Simulation summary

## Co(CH2CHCH2)(CO)3 adsorbate on the CoSi(100) slab with mixed Co–Si termination and a pre-existing adlayer of 2.6 CH2CHCH2 units per nm², periodic surface cell of 1.56 square nanometres
r2SCAN+rVV10//rev-vdW-DF2 results
remark: the same calculation in rev-vdW-DF2 missed its lab check on clean surfaces; the energy of spin polarization is rev-vdW-DF2's; an adsorbed state may be short-lived; the slab's lower magnetic state isn't used
change in adsorption energy from the clean surface (positive if weaker): 0.41 eV

## monoclinic ZrO2 (P21/c) with uncompensated O vacancies on 1.56% of O sites, in-plane lattice fixed to that of the (001)-oriented polar phase under 0% biaxial strain, own lowest-energy orientation, Zr32O63 supercell
HSE06 on r2SCAN+rVV10 geometries results
remark: not checked against measurements
energy relative to the polar Pca21 film: -48.6 meV per formula unit